{"compound": "Al6As5N", "space_group": "P31m", "method": "HSE06 hybrid DFT", "remark": "doubtful: it includes the strain energy of another functional's geometry", "AlN–AlAs mixing energy (P63mc endmembers as reference) [meV atom⁻¹]": 109.5}